When Na3LuCl6 [R3] is calculated with PET-OMat-S (machine-learned potential), the min. optical phonon freq. at Γ (imag. as negative) is 70.49 cm⁻¹.

We ran r2SCANh on Cd5OS4 [I-4m2, no. 119] and found that its calculated VBM–CBM gap is 1.7 eV.

When MgGe2O5 [P-1, no. 2] is calculated with PBEsol (remark: without LO-TO splitting), the maximum zone-center phonon frequency (no LO-TO splitting) is 819 cm⁻¹.

We ran r2SCAN on CdBeTiSe4 [I-4] and found that its calculated density is 4.511 g/cm3, its ⟨dNN⟩ is 2.329 Å, its lattice constant a is 5.793 Å, its unit cell dimension c is 10.64 Å and its mean Be-site bond distance (CN = 4) is 2.249 Å.

We ran PBEsol+SOC on UCoSb2 [P4/nmm, no. 129] (remark: not the ground state) and found that its magnetic moment is 0.4 μ_B/atom.

When wurtz-stannite MgCu2SiS4 (under biaxial strain of +1.5% in the (100) plane) is calculated with LDA, the electron band mass is 0.23 mₑ.

We ran r2SCAN+D3(BJ) on Hf2ZrO [Cc] (-0.5% biaxial strain in the (001) plane) and found that its electronic DOS in a window of about ±0.2 eV centered on the Fermi energy is 0.299 states/eV per atom, its strain energy is 0.794 meV atom⁻¹ and its mean in-plane normal stress in the tension-positive convention is -1.499 GPa.

When HfZrTaTe6 [R3, no. 146] is calculated with r2SCAN+D3(BJ), the atomic volume is 29 Å^3/atom.

When PtCoAl [P6_3/mmc, no. 194] is calculated with r2SCAN (remark: doubtful), the formation energy per atom is -0.5 eV per atom.

When Pd3Se4 [Fd-3m, no. 227] is calculated with PBEsol, the electronic DOS in a window of about ±0.4 eV centered on the Fermi energy is 0.511 states/eV per atom, the isotropic shear modulus μ (Hill approximation) is 15.19 GPa, the Young's modulus (Voigt–Reuss–Hill average) is 43.45 GPa, the stiffness matrix element C11 is 121.0 GPa, the stiffness matrix element C12 is 94.44 GPa and the stiffness matrix element C44 is 16.63 GPa.

When C4H20B4Cl2N2O6 [P-1, no. 2] (at 0.5 GPa) is calculated with HSE06+D3, the atomic volume is 9 Å^3/atom.

We ran MACE-MPA-0+D3(BJ) (machine-learned potential) on C6H12N2S4 [P-1, no. 2] (at 1 GPa) (remark: doubtful: it relaxed to a cell whose proportions differ from the given one's by over 8%) and found that its min. optical phonon freq. at Γ (imag. as negative) is 45.11 cm⁻¹.

We ran r2SCAN on Cd4HgSe2Te3 [R3m, no. 160] and found that its formation energy per atom is -0.5 eV per atom.

We ran CHGNet 0.3.0 (machine-learned potential) on CsLaSTe [R3m, no. 160] (under biaxial strain of -2.4% in the (0001) plane) and found that its atomic volume is 37 Å^3/atom.

We ran SCAN on Mn3Se4 [P6_3/m, no. 176] (ferromagnetically ordered) (remark: doubtful: it includes the strain energy of another functional's geometry) and found that its formation energy per atom is -0.7 eV per atom.

When Ru12AlSi3 [P4/mmm, no. 123] is calculated with MACE-MPA-0 (machine-learned potential) (remark: without LO-TO splitting), the maximum zone-center phonon frequency (no LO-TO splitting) is 239 cm⁻¹.

We ran r2SCAN on Zr4RuGa [P4/mcc, no. 124] and found that its electronic DOS in a window of about ±0.4 eV centered on the Fermi energy is 1.105 states/eV per atom.

When CdMnAu2 [Fm-3m, no. 225] is calculated with SevenNet-l3i5 (machine-learned potential), the formation energy per atom is -0.1 eV per atom.

When Sn3SeTe2 [P-3m1, no. 164] (+1% uniaxial deformation along [0001]) is calculated with PBEsol, the atomic volume is 30 Å^3/atom.

When Y2PtZn [P4/mmm] is calculated with WC, the electronic DOS in a window of about ±0.2 eV centered on the Fermi energy is 0.593 states/eV per atom, the avg. Fermi velocity vF is 4.543 10⁵ m/s, the isotropic shear modulus μ (Hill approximation) is 40.18 GPa, the Young's modulus (Voigt–Reuss–Hill average) is 105.3 GPa, the stiffness matrix element C11 is 139.9 GPa and the stiffness matrix element C12 is 77.29 GPa.

We ran PET-OMat-S (machine-learned potential) on Cs2SnBrI3 [I4mm, no. 107] and found that its formation energy per atom is -1.3 eV per atom.

When MoMnAs [P4/nmm] (+3% uniaxial strain along [100], other dimensions held) is calculated with r2SCAN, the electronic DOS in a window of about ±0.4 eV centered on the Fermi energy is 0.570 states/eV per atom and the maximum local spin moment is 3.642 μB.

We ran r2SCAN on SrZnAsH [R-3m, no. 166] (fixed CaZnAsH cell) and found that its electron band mass is 0.34 mₑ.

When TaNbN2 [Imm2, no. 44] (under biaxial strain of -2% in the (001) plane) is calculated with PBEsol, the lattice constant a is 2.830 Å, the unit cell dimension b is 2.831 Å, the unit cell dimension c is 10.32 Å, the calculated density is 12.13 g/cm3, the ⟨dNN⟩ is 2.175 Å and the d_min(N–first shell) is 2.170 Å.

When MnSi (manganese silicide) [P2_13, no. 198] (fixed WSi cell) is calculated with PBEsol+SOC, the magnetic moment is 1.0 μ_B/atom. Measurements on unstrained MnSi (phase not stated) find a saturation moment per atom of 0.2 μB (spontaneous moment).

When Mn4Ir2Co [R-3m] is calculated with r2SCAN, the calculated density is 10.67 g/cm3, the ⟨dNN⟩ is 2.539 Å, the lattice constant a is 4.195 Å, the unit cell dimension c is 20.32 Å and the mean first-shell distance ⟨R⟩ for the Mn site is 2.687 Å.

We ran PBEsol on SrCaPd2O6 [Amm2, no. 38] (-2.4% [010] uniaxial strain, lateral dimensions fixed) (remark: doubtful) and found that its electron band mass is 1.49 mₑ.

When Pd2Ge [P63/mmc] is calculated with PBEsol, the formation energy per atom is -0.4 eV per atom.

When LiRhNiGa [F-43m] is calculated with TM, the formation energy per atom is -0.5 eV per atom.

When Ti5MoRh4 [P4/mmm, no. 123] is calculated with PBEsol, the atomic volume is 15 Å^3/atom.

When RbLiIrCl6 [P312, no. 149] is calculated with TASK, the electronic DOS in a window of about ±0.4 eV centered on the Fermi energy is 0.513 states/eV per atom, the spin polarization P close to the Fermi level is -66.56 % and the maximum local spin moment is 0.624 μB.

When RuC (ruthenium monocarbide) [Immm, no. 71] is calculated with r2SCAN, the atomic volume is 11 Å^3/atom.